With r²SCAN, we obtain for Y3O3S (R-3) (calculated at 300 K) a lattice thermal conductivity (κ_l) along [100] of 14 W m-1 K-1, a LTC along the b-axis of 14 W m-1 K-1 and a κ_lat (c axis) of 8.8 W m-1 K-1.
Calculations on Cu2MgSnTe4 (I-4) with r2SCAN with spin–orbit coupling (remark: The undoped crystal's own electrons and holes change the coefficient by 10 μV/K or more up to 10¹⁹ per cm³ at 300 K, up to 10²⁰ at 600 K and up to 10²⁰ at 900 K, and the second set's often at heavier doping and lower temperature too. Those values, of which some even have their sign reversed, hang on the gap, and on giving electrons and holes the same relaxation time. r2SCAN usually makes a gap too narrow. HSE06 gives these bands a gap of 0.54 eV) yield a number density of carriers of each sign without doping at room temperature of 2e+18 per cm³, a number density of carriers of each sign without doping at 600 K of 1.3e+19 per cm³ and a number density of carriers of each sign without doping at 900 K of 3.8e+19 per cm³.